Computed values

KTaSb2O6 in Pc
functional: r2SCAN meta-GGA
volume: 17 Å³ per atom

Bi3Sb4 in R-3m
functional: r2SCAN+D4
volume: 31 Å³ per atom